Simulation summary

| Compound | Symmetry | Case | Theory | Remark | Magnetic moment [Bohr magnetons per atom] |
|---|---|---|---|---|---|
| trigonal TaFeTe$_2$ | P3m1, no. 156 | two-dimensional crystal, 3 layers | PBEsol+SOC | - | 0.2 |
| Co4Ni8Cu | C2/m | - | r2SCAN+rVV10 | - | 1.0 |
| WRh$_2$Co | - | (100)-oriented slab, about 8 Å thick ({0001} on the underlying hexagonal axes), with Ir for the outermost Co | HISS | - | 0.3 |
| rhombohedral CoPtNiAl | R3m, no. 160 | (11-20) slab, 5.4 Å film | HSE06 | - | 0.7 |
| Cs4RuO4 | I4/m | - | WC | not the ground state | 0.2 |
| orthorhombic MnSnSb$_2$O$_8$ | Cmmm, no. 65 | (010) slab, 6.8 Å film | HSE06 | not the ground state | 0.4 |
| Co$_3$Pt$_2$Ni$_4$ | - | (100)-oriented slab, about 11 Å thick (on the ordered crystal's own axes), with Ru for the outermost Ni | PBEsol | - | 1.1 |
| V2PtSi2 | P4/mbm | (100) surface, 12.4 Å film | HSE06 | - | 0.6 |
| Mn2CoZn | P4mm | - | r²SCAN | - | 1.6 |
| monoclinic Pd$_2$Rh$_2$Ni | Cm, no. 8 | - | optPBE-vdW | - | 0.2 |
| tetragonal TiPd$_3$Zn$_2$ | P4/mmm, no. 123 | (101) slab, 11.0 Å film | BEEF-vdW | - | 0.1 |
| trigonal CoAg$_2$Cu$_3$ | P-3m1, no. 164 | (10-10) slab, 9.2 Å film | HSE12s | doubtful: the cells may be in different spin or electronic states, so their differences needn't come from the stated change | 0.4 |
| KSmPdO3 | C2/m | (100) surface, 6.3 Å film | HSE12 | - | 0.8 |
| CrPd8 | I4/mmm | (100) surface, 8.2 Å film | HSE06 | not the ground state | 0.2 |
| Ir$_2$CoZn | - | (110)-oriented slab, about 8 Å thick, with Fe for the outermost Co | LDA | - | 0.5 |
| CuO2Br | - | (11-20) film, about 9 Å thick (on the ordered crystal's own axes) | rVV10 | - | 0.1 |
| rhombohedral CoPtCu$_{12}$ | R-3, no. 148 | - | PBEsol | not the ground state | 0.1 |
| KNaRu2O6 | C2/c | (001) surface, 13.7 Å film | PBEsol | not the ground state | 0.1 |
| monoclinic TiMnS$_4$ | P2/m, no. 10 | two-dimensional crystal, 2 layers | r²SCAN | - | 0.5 |
| CuTa2O6 | Imm2 | (100) surface, 8.5 Å film | PBEsol | - | 0.1 |
| hexagonal Fe$_6$SiGe$_2$ | P-62m, no. 189 | - | WC | - | 1.3 |
| Hf2VTe6 | C2/m | sheet, 2 layers | rVV10 | - | 0.2 |
| Na2ZnFeF6 | Amm2 | - | r²SCAN | - | 0.4 |
| Mg5VO6 | C2/m | (010) surface, 4.5 Å film | HSEsol | - | 0.2 |